First-principles data

LDA predicts that rhombohedral Co3Cu3Sn2 (R-3m, No. 166) has a total magnetic moment per atom of 0.34 μB/atom.
GGA-PBE predicts that tetragonal La2GaAlO6 (P4/mmm, No. 123) has a V/N of 11.5 Å³ per atom.
rigid-ion Morse (force field) predicts that rhombohedral ordered Mg0.5Zn0.5O (R-3m, No. 166) has a lowest optical phonon frequency at Γ (imaginary shown as negative) of 195.9 cm⁻¹.
LDA gives tetragonal B2TaNbO8 (I-4m2, No. 119) (+2% uniaxial strain along [110], other dimensions held) an average nearest-neighbor distance ⟨dNN⟩ of 1.565 Å, a shortest center-to-vertex distance in the O coordination polyhedron of 1.468 Å and a longest O–neighbour distance in the first coordination sphere of 1.469 Å.
SevenNet-0 (machine-learned potential) predicts that In2Y3Al3N8 (Cm) has a heat of formation of -0.94 eV per atom.
PBE+D3(BJ) gives a sheet of Bi3Sb3SeS2Te6 (-0.8% biaxial strain in its plane) (remark: doubtful) an E_vac − E_CBM of 4.02 eV.
GGA-PBEsol gives tetragonal Li2PbTa2O7 (I4/mmm, No. 139) (remark: without LO-TO splitting) a highest optical phonon frequency at Γ of 774 cm⁻¹.
GGA-PBEsol gives rhombohedral HgGeSb2 (R3m, No. 160) a density of electronic states g(E) within roughly 0.2 eV on either side of the Fermi level of 0.327 states/eV per atom.